{"compound": "low-density a-InGaZnO₄ (ρ = 4.75 g/cm³)", "system": "Zn atom (neighbours O at 1.89, 1.90, 2.03 and 2.04 Å; nearest metal In at 2.87 Å; 7.02 Å from the defect) at an O vacancy holding one H (charge 0; as H on metal; the missing O was bonded to 1 In, 1 Ga and 1 Zn; nearest metals In at 2.1 Å, Zn at 2.1 Å, Ga at 3.0 Å, Ga at 3.5 Å and Zn at 3.7 Å)", "method": "HSE06 on r²SCAN geometries", "remark": "a learned potential made the glass; this form is never the stable one in HSE06", "atomic s spin population ρ_s in the PAW sphere [electrons]": 0.001, "on-site p spin magnetisation within the PAW radius [electrons]": 0.002, "d-projected spin population within the atomic PAW sphere [electrons]": 0.003}